First-principles data

- m-hafnium oxide, In–H defect pair (In(Hf)–Hᵢ), spin magnetic moments of 0 and 1 μB in charge states 0 and -1, respectively: DD-r2SCAN + one-dimensional multiphonon theory with HSE06 coupling (remark: one charge is never the lowest (negative U); from an extrapolated curve; such values missed their lab check badly, and real capture can be far faster) σn(T = 300 K) for direct multiphonon capture of an electron at a defect of charge 0 5.7e-15 cm²
- zinc-blende silicon carbide, substitutional W on the Si site, spin magnetic moments of 1 and 2 μB in charge states +1 and 0, respectively: HISS + one-dimensional multiphonon theory with HSE06 coupling (remark: other routes probably dominate; such values missed their lab check badly, and real capture can be far faster) σn(T = 300 K) for direct multiphonon capture of an electron at a defect of charge +1 6.5e-20 cm²